Simulation summary

At the RPBE on r2SCAN geometries level, Zn on W's site in amorphous Ru46W28N26 (mean over sites) (remark: not checked against measurements; a learned potential made the glass; only 1 site gave a value; sites were chosen for an easy hop of the host's atom) shows a binding energy with an adjacent tungsten vacancy, positive when binding is favorable of -0.74 eV and an activation energy of the vacancy hop relative to that of W itself (difference in barriers minus vacancy binding) of -0.15 eV.
At the rev-vdW-DF2 level, the band of the Si-O stretch of O bonded to Mo and Si (mixed with the Mo-O stretch of O bonded to Mo and Si; one mode per cell) at the reacting site after the step O-MoCl4* + BEt3 → O-MoEtCl3* + BEt2Cl (earlier: MoCl5 binds at O-H and loses Cl as HCl) on α-cristobalite SiO2(101) with 4.9 single silanols per nm² (1.6 nm² cell) (remark: such values missed their lab check in r2SCAN+rVV10; the product may have lower forms) shows an ω$_{harm}$ of 969 cm⁻¹.
At the r2SCAN+rVV10 level, (0001)-oriented wurtzite Al$_{0.67}$Sc$_{0.33}$N between shorted (110)-oriented tungsten electrodes (bcc tungsten constrained to the film's in-plane cell, ordered alloy 10 cationic layers thick with minority cations along zigzag chains, one domain, sharp interfaces) (remark: not checked against measurements) shows an out-of-plane zero-field polarization of the structure at the film center, relative to the layered hexagonal phase of 108.8 μC cm⁻², a D-field in the middle of the film of 109.9 μC cm⁻², a perpendicular strain ε$_{⊥}$ at the centre of the film, measured from bulk with the same in-plane lattice of 0.3 % and a mean bulk cation–anion polar displacement along the out-of-plane direction of 0.50 Å.
According to optB88-vdW//rev-vdW-DF2, HCHO* dissociation to HCO* + H* on CH$_{2}$CHCH$_{2}$/Ir(111) with 2.9 CH$_{2}$CHCH$_{2}$ species/nm² (slab cell with a surface area of 1.03 nm²) (remark: the same calculation in rev-vdW-DF2 missed its lab check on clean surfaces' barriers; the saddle is mainly another motion than the bond's breaking; the clean surface's value is doubtful) has a coverage-induced shift of the transition-state energy from its clean-surface value, both relative to the gas phase of 0.00 eV.
According to RPBE ΔSCF on r2SCAN+rVV10 geometries, a Cl atom (bonded to W) of intact adsorbed WOCl4 on bare NiAl(110) (coverage 1.08 per nm²) (remark: not checked against measurements; partly dissociated, with a bond stretched by over 18%; a charge-transfer final state, so the main line may lie higher) has a Cl 2p3/2 binding energy shift relative to Cl bonded to W in gas-phase WOCl$_{4}$ (work function of the adsorbate-free surface added) of -3.38 eV.
According to PBE0-D3(BJ)/SMD//B3LYP-D4, the H$_{3}$PO$_{4}$-aided attack of water that breaks the Ge–Ge bond of the Ge cluster model GeH(OH)$_{2}$-GeH$_{3}$ in the aqueous phase (microsolvated by 3 additional H2O, c(etchant) = 1 mol/L, direct path without an adduct) (remark: this method missed its lab check; the change with temperature is unreliable; ωB97M-V's barriers for Ge and SiGe are far above those from measured etch rates) has a log10 of the reaction rate per bond in 1/s from the Eyring equation at 80 °C with 1 M etchant of -10.4 and a log10 of the reaction rate per bond in 1/s from the Eyring equation at 160 °C with 1 M etchant of -8.0.
At the HSE06 on r2SCAN geometries level, a Zn atom (bonded to 4 O at 1.92 to 2.03 Å) in amorphous In-Ga-Zn oxide (In:Ga:Zn = 2:1:2) (defect-free, quenched sample 6) (remark: such values missed their lab check; a learned potential made the glass) shows a nuclear quadrupole coupling constant C_Q of ⁶⁷Zn of -18.5 MHz.
According to ωB97M(2) with measured sublimation enthalpies and rev-vdW-DF2's formation energy of the solid, the reaction Co(tmeda)Cl2(g) + 3 Al(CH3)3(g) → CoAl(s) + 2 AlCl(g) + 13/2 C2H4(g) + 2 HCN(g) + 15/2 H2(g) (tmeda: tetramethylethylenediamine) (remark: the same calculation in ωB97M-V missed its lab check) has a Δ$_{r}$H(298 K) of 9.97 eV.